CIn4Cl6O [R3m] by rVV10 (remark: without LO-TO splitting) => highest-frequency Γ mode without LO–TO splitting 2133 1/cm
Ni6Pt5PdCo2Mn2 [Fmm2] by PET-OMat-S (machine-learned potential) => bulk elastic modulus 179 GPa